{"compound": "W(110), with half a layer of O in threefold hollows (2×1)", "system": "full inhibitor layer of aniline (bound by aniline → C6H6N* + ½ H2), 1.70 nm² cell, 3.5 molecules per nm²", "method": "r²SCAN+rVV10", "electron work function [eV]": 3.99}